Calculated properties

Crystal  Case  Method  Remark  Result
the aqueous equilibrium [Te(OH)6] ⇌ [TeO(OH)5]⁻ + H⁺  -  r2SCAN-D4/SMD//B3LYP-D4 with 12 explicit outer waters  the same calculation in ωB97M-V/SMD missed its lab check; the method's mean absolute error on like measurements is 2.6 log units  ionisation constant pKa at 25 °C 4.5
the aqueous equilibrium [Mn(OH)3(H2O)]⁻ ⇌ [Mn(OH)4]²⁻ + H⁺  -  r2SCAN-D4/SMD//B3LYP-D4 with no outer waters and a literature proton hydration energy  the same calculation in ωB97M-V/SMD missed its lab check; the method's mean absolute error on like measurements is 4.0 log units  ionisation constant pKa at 25 °C 16.9
the aqueous equilibrium [Fe(C6H6O7)(H2O)4]⁺ ⇌ [Fe(C6H5O7)(H2O)3] + H2O + H⁺  ligand, in any protonation state: citrate  ωB97M-V/SMD//B3LYP-D4 with no outer waters and a literature proton hydration energy  this method missed its lab check; the method's mean absolute error on like measurements is 4.1 log units  ionisation constant pKa at 25 °C -3.3; standard Gibbs free energy of reaction at 25 °C -19.0 kJ mol⁻¹
deprotonation of aqueous [In(C2H8N2)(H2O)4]³⁺ to give [In(C2H8N2)(OH)(H2O)3]²⁺ and H⁺  ligand, in any protonation state: ethylenediamine  r2SCAN-D4/SMD//B3LYP-D4 with 12 explicit outer waters  the same calculation in ωB97M-V/SMD missed its lab check; the method's mean absolute error on like measurements is 2.6 log units  ionisation constant pKa at 25 °C 2.1
deprotonation of aqueous [Au(NH3)(H2O)3]³⁺ to give [Au(NH3)(OH)(H2O)2]²⁺ and H⁺  -  DLPNO-CCSD(T)/CBS//B3LYP-D4 plus ωB97M-V/SMD solvation with no outer waters and a literature proton hydration energy  the same calculation in ωB97M-V/SMD missed its lab check; the method's mean absolute error on like measurements is 4.4 log units  ionisation constant pKa at 25 °C -17.2
the aqueous equilibrium C6H10N3O2⁺ ⇌ C6H9N3O2 + H⁺  ligand, in any protonation state: L-histidinate  r2SCAN-D4/SMD//B3LYP-D4 with no outer waters and a literature proton hydration energy  the same calculation in ωB97M-V/SMD missed its lab check; the method's mean absolute error on like measurements is 3.4 log units  ionisation constant pKa at 25 °C 5.7
reaction [SnF(OH)3(H2O)2](aq) ⇌ [SnF(OH)4(H2O)]⁻(aq) + H⁺(aq)  -  PBE0-D3(BJ)/SMD//B3LYP-D4 with no outer waters and a literature proton hydration energy  the same calculation in ωB97M-V/SMD missed its lab check; the method's mean absolute error on like measurements is 4.1 log units  ionisation constant pKa at 25 °C 6.1
loss of H⁺ from C6H9NO6 to give C6H8NO6⁻ in water  ligand, in any protonation state: nitrilotriacetate  PBE0-D3(BJ)/SMD//B3LYP-D4 with no outer waters and a literature proton hydration energy  the same calculation in ωB97M-V/SMD missed its lab check; the method's mean absolute error on like measurements is 3.8 log units  ionisation constant pKa at 25 °C 3.5
aqueous equilibrium C2H6O7P2²⁻ ⇌ C2H5O7P2³⁻ + H⁺  ligand, in any protonation state: 1-hydroxyethane-1,1-diphosphonate  ωB97M-V/C-PCM//B3LYP-D4 with no outer waters and a literature proton hydration energy  the same calculation in ωB97M-V/SMD missed its lab check  ionisation constant pKa at 25 °C 12.2
deprotonation of aqueous [Co(NH3)(H2O)5]³⁺ to give [Co(NH3)(OH)(H2O)4]²⁺ and H⁺  -  ωB97M-V/C-PCM//B3LYP-D4 with no outer waters and a literature proton hydration energy  the same calculation in ωB97M-V/SMD missed its lab check  ionisation constant pKa at 25 °C -13.3
aqueous equilibrium [Ce(NH3)(H2O)8]³⁺ ⇌ [Ce(NH3)(OH)(H2O)6]²⁺ + H2O + H⁺  -  ωB97M-V/SMD//B3LYP-D4 with no outer waters and a literature proton hydration energy  this method missed its lab check; the method's mean absolute error on like measurements is 4.1 log units  ionisation constant pKa at 25 °C 6.8; standard Gibbs free energy of reaction at 25 °C 38.9 kJ mol⁻¹
deprotonation of NH3OH⁺ to NH2OH and H⁺ in aqueous solution  ligand, in any protonation state: hydroxylamine  ωB97M-V/C-PCM//B3LYP-D4 with no outer waters and a literature proton hydration energy  the same calculation in ωB97M-V/SMD missed its lab check  ionisation constant pKa at 25 °C -1.7